{"formula": "O20 Ta2 Ti3 V4 W1", "sg": "Cm", "xc": "r2SCAN+U", "average volume per atom [Å³/atom]": 12.4}